DD-r²SCAN predicts that interstitial Si (Si(i)) in β-SiC (ground-state structure at each charge state q) (remark: not checked against measurements) has a relaxation volume (charge +4, Fermi level at the valence band top) of 9.4 Å³, a relaxation volume (charge +4, Fermi level at the conduction band bottom) of 8.2 Å³, a slope of the formation energy with tensile biaxial strain in the (001) plane (charge +4, Fermi level at the valence band top) of -185 meV/% and a slope of the formation energy with tensile strain under uniaxial stress along [110] (charge +4, Fermi level at the valence band top) of -98 meV/%.

HSE06 gives Li at an interstitial site (Li(i)) in GaN (at the global minimum of its migration energy profile) (remark: not checked against measurements) a relaxation volume (charge +1, Fermi level at the valence band top) of 5.0 Å³ and a relaxation volume (charge +1, Fermi level at the conduction band bottom) of 11.1 Å³.

DD-r²SCAN predicts that B on As's site in zinc-blende GaAs [F-43m] (in its lowest form at each charge) has a relaxation volume (charge -2, Fermi level at the valence band top) of -17.3 Å³, a relaxation volume (charge -2, Fermi level at the conduction band bottom) of -53.8 Å³, a slope of the formation energy with tensile biaxial strain in the (001) plane (charge -2, Fermi level at the valence band top) of 93 meV/% and a slope of the formation energy with tensile strain under uniaxial stress along [110] (charge -2, Fermi level at the valence band top) of 46 meV/%.

r²SCAN predicts that a C-for-Si substitution (C(Si)) in orthorhombic HfSi [Pnma, orthorhombic] has a relaxation volume (192-site supercell) of -6.8 Å³, a distance from the defect atom to the nearest Hf atom of 2.29 Å, a displacement of the C defect atom from the center of its site of 0.43 Å and a Bader charge of the C defect atom of -1.75 e.

HSE06 gives Si on Ga's site next to Zn on Ga's site in InGaZnO4 [P2/m] (with its cations ordered, in its lowest form at each charge) (remark: not checked against measurements) a relaxation volume (charge 0) of 0.5 Å³, a slope of the formation energy with tensile biaxial strain in the (001) plane (charge 0) of 81 meV/% and a slope of the formation energy with tensile strain under uniaxial stress along [100] (charge 0) of 34 meV/%.

HSE06 predicts that the N–B complex (N(O)–B(Mg)) in MgO (ground-state structure at each charge state q) (remark: not checked against measurements) has a relaxation volume (charge -2, Fermi level at the valence band top) of 15.8 Å³, a relaxation volume (charge -2, Fermi level at the conduction band bottom) of -4.8 Å³, a slope of the formation energy with tensile biaxial strain in the (001) plane (charge -2, Fermi level at the valence band top, minimum over orientations) of -324 meV/%, a slope of the formation energy with tensile biaxial strain in the (001) plane (charge -2, Fermi level at the valence band top, maximum over orientations) of -175 meV/%, a slope of the formation energy with tensile strain under uniaxial stress along [110] (charge -2, Fermi level at the valence band top, minimum over orientations) of -155 meV/% and a slope of the formation energy with tensile strain under uniaxial stress along [110] (charge -2, Fermi level at the valence band top, maximum over orientations) of -84 meV/%.

HSE06 gives the vacancy–B complex (Va(C)–B(C)) in cubic C [Fd-3m, cubic] (ground-state structure at each charge state q) a relaxation volume (charge 0) of 1.5 Å³, a slope of the formation energy with tensile biaxial strain in the (001) plane (charge 0, minimum over orientations) of -118 meV/%, a slope of the formation energy with tensile biaxial strain in the (001) plane (charge 0, maximum over orientations) of -57 meV/%, a slope of the formation energy with tensile strain under uniaxial stress along [110] (charge 0, minimum over orientations) of -127 meV/% and a slope of the formation energy with tensile strain under uniaxial stress along [110] (charge 0, maximum over orientations) of 9 meV/%.

r²SCAN predicts that interstitial Al (Al(i)) in cubic AlOs [Pm-3m, cubic] (Al-Al split interstitial at an Al site, axis close to ⟨110⟩) has a relaxation volume (108-site supercell) of 22.7 Å³.

PBEsol gives Sn at an interstitial site (Sn(i)) in monoclinic HfO2 [P21/c, monoclinic] (at the global minimum of its migration energy profile) (remark: not checked against measurements) a relaxation volume (charge 0) of 20.3 Å³.

r²SCAN gives N at an interstitial site (N(i)) in monoclinic ZrO2 [P21/c, monoclinic] (ground-state structure at each charge state q) (remark: not checked against measurements) a relaxation volume (charge +2, Fermi level at the valence band top) of 4.0 Å³ and a relaxation volume (charge +2, Fermi level at the conduction band bottom) of 4.3 Å³.

r²SCAN predicts that N at an interstitial site (N(i)) in hexagonal Ru [P63/mmc, hexagonal] has a relaxation volume (216-site supercell) of 8.3 Å³, a distance from the defect atom to the nearest Ru atom of 2.01 Å and a Bader charge of the N defect atom of -1.13 e.

r²SCAN predicts that a vacancy of N next to a vacancy of Si in Si2N2O [Cmc21] (in its lowest form at each charge) (remark: not checked against measurements) has a relaxation volume (charge 0) of -16.6 Å³.

r²SCAN gives migration of the N interstitial in cubic Nb [Im-3m, cubic] (at the highest-energy saddle point for 3D diffusion, N coordinated by 4 Nb) (remark: rough, from a coarse k-mesh) a relaxation volume of 9.8 Å³.

r²SCAN predicts that substitutional W (W(Ti)) in α-Ti [P63/mmc, hexagonal] (remark: the same calculation in PBEsol missed its lab check) has a relaxation volume of -2.2 Å³, a slope of the formation energy with tensile biaxial strain in the (001) plane of 28 meV/%, a slope of the formation energy with tensile strain under uniaxial stress along [100] (minimum over orientations) of -24 meV/% and a slope of the formation energy with tensile strain under uniaxial stress along [100] (maximum over orientations) of 25 meV/%.

HSE06 gives a Pd-for-Ga substitution (Pd(Ga)) in β-Ga2O3 [C2/m, monoclinic] (ground-state structure at each charge state q) (remark: not checked against measurements) a relaxation volume (charge +1, Fermi level at the valence band top) of 1.2 Å³, a relaxation volume (charge +1, Fermi level at the conduction band bottom) of 8.6 Å³, a slope of the formation energy with tensile biaxial strain in the (001) plane (charge +1, Fermi level at the valence band top) of -17 meV/% and a slope of the formation energy with tensile strain under uniaxial stress along [100] (charge +1, Fermi level at the valence band top) of 7 meV/%.

r²SCAN predicts that B substituting for Mo in an off-center position in cubic Mo3Si [Pm-3n, cubic] (remark: another form has nearly the same energy) has a relaxation volume (216-site supercell) of -4.8 Å³, a distance from the defect atom to the nearest Si atom of 2.27 Å, a displacement of the B defect atom from the center of its site of 0.87 Å and a Bader charge of the B defect atom of -0.81 e.

r²SCAN gives the O–Al complex (O(i)–Al(La)) in A-La2O3 (ground-state structure at each charge state q) (remark: not checked against measurements) a relaxation volume (charge -2, Fermi level at the valence band top) of 3.3 Å³, a relaxation volume (charge -2, Fermi level at the conduction band bottom) of 2.7 Å³, a slope of the formation energy with tensile biaxial strain in the (001) plane (charge -2, Fermi level at the valence band top) of 34 meV/%, a slope of the formation energy with tensile strain under uniaxial stress along [100] (charge -2, Fermi level at the valence band top, minimum over orientations) of -28 meV/% and a slope of the formation energy with tensile strain under uniaxial stress along [100] (charge -2, Fermi level at the valence band top, maximum over orientations) of 24 meV/%.

HSEsol gives a Be-for-Si substitution (Be(Si)) in alpha-quartz SiO2 [P3221, trigonal] (ground-state structure at each charge state q) (remark: the spin is unsure; depends on the cell's size; not checked against measurements) a relaxation volume (charge 0) of 9.7 Å³, a slope of the formation energy with tensile biaxial strain in the (001) plane (charge 0) of -81 meV/%, a slope of the formation energy with tensile strain under uniaxial stress along [100] (charge 0, minimum over orientations) of -61 meV/% and a slope of the formation energy with tensile strain under uniaxial stress along [100] (charge 0, maximum over orientations) of 10 meV/%.

DD-r²SCAN predicts that a C-for-N substitution (C(N)) in β-Si3N4 [P63/m, hexagonal] (ground-state structure at each charge state q) (remark: not checked against measurements) has a relaxation volume (charge 0) of 4.1 Å³.

r²SCAN gives substitutional Al (Al(Ag)) in cubic Ag [Fm-3m, cubic] a relaxation volume (216-site supercell) of -2.5 Å³, a distance from the defect atom to the nearest Ag atom of 2.87 Å and a Bader charge of the Al defect atom of 0.98 e.

r²SCAN gives Cl on Si's site in Hf2Si [I4/mcm] a relaxation volume (192-site supercell) of -0.4 Å³ and a distance from the defect atom to the nearest Si atom of 2.78 Å.

r²SCAN predicts that a Co-for-Al substitution (Co(Al)) in tetragonal NbAl3 [I4/mmm, tetragonal] (Al 4d site, D0_22 structure) has a relaxation volume (256-site supercell) of -2.0 Å³, a distance from the defect atom to the nearest Al atom of 2.66 Å, a Bader charge of the Co defect atom of -0.92 e and a local magnetic moment of the Co defect atom along the cell's of 1.68 μB.

r²SCAN predicts that Hf at an interstitial site (Hf(i)) in cubic CoSi2 [Fm-3m, cubic] has a relaxation volume (192-site supercell) of 21.0 Å³, a distance from the defect atom to the nearest Si atom of 2.54 Å and a Bader charge of the Hf defect atom of 1.36 e.

DD-r²SCAN predicts that a Mn-for-Ga substitution (Mn(Ga)) in CuAu-type In0.5Ga0.5As (ordered alloy, lowest-energy configuration for each charge state) (remark: not checked against measurements) has a relaxation volume (charge -1, Fermi level at the valence band top) of 4.3 Å³, a relaxation volume (charge -1, Fermi level at the conduction band bottom) of -11.7 Å³, a slope of the formation energy with tensile biaxial strain in the (001) plane (charge -1, Fermi level at the valence band top) of -1 meV/% and a slope of the formation energy with tensile strain under uniaxial stress along [100] of the tetragonal cell (charge -1, Fermi level at the valence band top) of 0 meV/%.

r²SCAN gives the S–vacancy complex in cubic W [Im-3m, cubic] (nearest neighbors of S: 9 W) (remark: rough, from a coarse k-mesh) a relaxation volume of -1.2 Å³.

r²SCAN predicts that off-center N on Ni's site in Ni5Al3 [Cmmm] (the 4h Ni site, with the a axis shorter than b) has a relaxation volume (192-site supercell) of 1.9 Å³, a distance from the defect atom to the nearest Al atom of 1.85 Å, a displacement of the N defect atom from the center of its site of 1.26 Å and a Bader charge of the N defect atom of -2.38 e.

PBEsol gives interstitial Al in diamond cubic Si [Fd-3m] (in the lowest form on its migration path) (remark: a rival form or path lies close; the same calculation in r2SCAN missed its lab check) a relaxation volume (charge +1, Fermi level at the valence band top) of 11.6 Å³ and a relaxation volume (charge +1, Fermi level at the conduction band bottom) of 8.6 Å³.

RPBE predicts that a Cu-for-Sc substitution (Cu(Sc)) in L12 ScAl3 (remark: not checked against measurements) has a relaxation volume of -3.3 Å³, a slope of the formation energy with tensile biaxial strain in the (001) plane (minimum over orientations) of 22 meV/%, a slope of the formation energy with tensile biaxial strain in the (001) plane (maximum over orientations) of 37 meV/%, a slope of the formation energy with tensile strain under uniaxial stress along [100] (minimum over orientations) of 3 meV/% and a slope of the formation energy with tensile strain under uniaxial stress along [100] (maximum over orientations) of 15 meV/%.

r²SCAN gives S migration by the interstitial mechanism in Rh [Fm-3m] (at the highest saddle for diffusion in three dimensions, S next to 4 Rh) (remark: rough, from a coarse k-mesh) a relaxation volume of 21.5 Å³.

DD-r²SCAN predicts that the Li–Cu complex (Li(i)–Cu(Zn)) in ZnO (ground-state structure at each charge state q) (remark: not checked against measurements) has a relaxation volume (charge +1, Fermi level at the valence band top) of 5.1 Å³, a relaxation volume (charge +1, Fermi level at the conduction band bottom) of 7.6 Å³, a slope of the formation energy with tensile biaxial strain in the (001) plane (charge +1, Fermi level at the valence band top) of -65 meV/%, a slope of the formation energy with tensile strain under uniaxial stress along [100] (charge +1, Fermi level at the valence band top, minimum over orientations) of -40 meV/% and a slope of the formation energy with tensile strain under uniaxial stress along [100] (charge +1, Fermi level at the valence band top, maximum over orientations) of -5 meV/%.

RPBE gives substitutional Y (Y(Au)) in Au (remark: the same calculation in PBEsol missed its lab check) a relaxation volume of 8.9 Å³, a slope of the formation energy with tensile biaxial strain in the (111) plane of -39 meV/% and a slope of the formation energy with tensile strain under uniaxial stress along [100] of -5 meV/%.

r²SCAN predicts that substitutional As (As(Al)) in cubic Al [Fm-3m, cubic] has a relaxation volume (216-site supercell) of 3.4 Å³ and a distance from the defect atom to the nearest Al atom of 2.85 Å.